First-principles data

## PdNiSi2 (space group Pmm2), -0.75% [001] uniaxial strain
DFT-PBEsol results
distance from Pd to its farthest first-shell neighbor: 2.834 Å
average transverse strain: 0.270 %

## CoPdSi2 (space group P2_1), (001) plane strained biaxially by -4.5%
DFT-PBEsol results
distance from Pd to its farthest first-shell neighbor: 3.072 Å
ε⊥ (normal to the (001) plane): 8.424 %

## Ti2TaPd3Ge3 (space group Amm2), (100) plane strained biaxially by -1.5%
DFT-r2SCAN results
distance from Pd to its farthest first-shell neighbor: 3.048 Å
ε⊥ (normal to the (100) plane): 1.617 %

## Fe3CoPdNi (space group Amm2), +1.5% [001] uniaxial strain
DFT-PBEsol results
distance from Pd to its farthest first-shell neighbor: 2.605 Å
average transverse strain: -0.580 %

## PdTeSe (space group C2/m), +1.5% uniaxial strain along [010]
DFT-PBE results
distance from Pd to its farthest first-shell neighbor: 2.710 Å
average transverse strain: -0.533 %

## PtPdGeSi (space group Pmn21)
DFT-PBEsol results
distance from Pd to its farthest first-shell neighbor: 3.069 Å

## Pd2GeSi (space group P21/m), +2.25% uniaxial strain along [010]
DFT-PBE results
distance from Pd to its farthest first-shell neighbor: 3.114 Å

## Pd3NiGe2Si2 (space group Pm), (001) plane strained biaxially by +1%
DFT-PBEsol results
distance from Pd to its farthest first-shell neighbor: 2.934 Å
ε⊥ (normal to the (001) plane): -1.062 %

## Pt3PdGeSi3 (space group Pm), (010) plane strained biaxially by +1%
DFT-r2SCAN results
distance from Pd to its farthest first-shell neighbor: 3.014 Å
ε⊥ (normal to the (010) plane): -1.096 %

## PdPtSn8 (space group C222)
DFT-r2SCAN results
distance from Pd to its farthest first-shell neighbor: 2.821 Å

## Co3PdTe4 (space group P2/m), (100) plane strained biaxially by -1.2%
DFT-PBE results
remark: doubtful
distance from Pd to its farthest first-shell neighbor: 2.783 Å
ε⊥ (normal to the (100) plane): 1.152 %

## KLaPdO3 (space group C2/m), -1.6% biaxial strain in the (010) plane
DFT-PBE results
distance from Pd to its farthest first-shell neighbor: 2.066 Å
ε⊥ (normal to the (010) plane): 0.679 %

## Au2PdInSn4 (space group P2/m), (001) plane strained biaxially by +0.75%
DFT-r2SCAN results
distance from Pd to its farthest first-shell neighbor: 2.816 Å
ε⊥ (normal to the (001) plane): -0.952 %

## Co4Pd3Ni (space group Amm2), (001) plane strained biaxially by -3%
DFT-PBEsol results
distance from Pd to its farthest first-shell neighbor: 2.904 Å
ε⊥ (normal to the (001) plane): 3.416 %

## Ti3CoPd2Ge3 (space group Amm2), +0.5% [100] uniaxial strain
DFT-PBE results
distance from Pd to its farthest first-shell neighbor: 3.104 Å
average transverse strain: -0.186 %

## FePtPdNi (space group Pmmm)
DFT-PBE results
distance from Pd to its farthest first-shell neighbor: 2.728 Å

## Ba2PdO3 (space group Immm)
DFT-r2SCAN results
distance from Pd to its farthest first-shell neighbor: 2.060 Å

## PdNi3Ag2Sn2 (space group Pm), (010) plane strained biaxially by +1.5%
DFT-PBE results
distance from Pd to its farthest first-shell neighbor: 3.211 Å
ε⊥ (normal to the (010) plane): -1.534 %

## CoPdGe2 (space group Pmn21)
DFT-PBEsol results
distance from Pd to its farthest first-shell neighbor: 2.915 Å

## IrPd3Si4 (space group Pm), +3% [001] uniaxial strain
DFT-PBE results
distance from Pd to its farthest first-shell neighbor: 3.004 Å
average transverse strain: -1.143 %

## PtPdSi2 (space group Pmn2_1), (010) plane strained biaxially by +1%
DFT-r2SCAN results
distance from Pd to its farthest first-shell neighbor: 2.957 Å
ε⊥ (normal to the (010) plane): -0.802 %

## Pt5PdGe2Si (space group Amm2), (001) plane strained biaxially by +0.8%
DFT-PBEsol results
distance from Pd to its farthest first-shell neighbor: 2.896 Å
ε⊥ (normal to the (001) plane): -1.071 %

## MnPtPdNi (space group Pmmm)
DFT-PBEsol results
distance from Pd to its farthest first-shell neighbor: 2.689 Å

## Fe7Pd (space group Cmmm)
DFT-PBE results
distance from Pd to its farthest first-shell neighbor: 3.027 Å